Computed values

When TiNb2MoN4 in P-6m2 is calculated with GGA-PBEsol, the calculated bandgap is 0.00 eV.
When a (11-20) slab of hexagonal zinc monoselenide (4.0 Å film) is calculated with DFT-LDA, the calculated bandgap is 3.13 eV. Experimentally, bulk ZnSe (wurtzite, P63mc) has a band gap of 2.8 eV (0 K, direct).